{"formula": "WC-type NbN", "sg": "P-6m2", "case": "Mo substituting for Nb, 12.5% Mo", "xc": "rev-vdW-DF2", "density of states within about 0.4 eV of the Fermi energy [states/eV per atom]": 0.169}
{"formula": "Pt14NbTa", "sg": "P4/mmm, #123", "case": "neutral Ta on the Pt site (Ta_Pt) (site 4 of 5), 32-atom supercell", "xc": "DFT-r2SCAN", "density of states within about 0.4 eV of the Fermi energy [states/eV per atom]": 0.730}
{"formula": "TaNb5C6", "sg": "P-3m1", "case": "S substituting for C (site 3 of 3), 1 in 24", "xc": "DFT-PBEsol", "density of states within about 0.4 eV of the Fermi energy [states/eV per atom]": 0.324}
{"formula": "ScYGe2", "sg": "Pmc21, #26", "xc": "DFT-r2SCAN", "density of states within about 0.4 eV of the Fermi energy [states/eV per atom]": 0.459}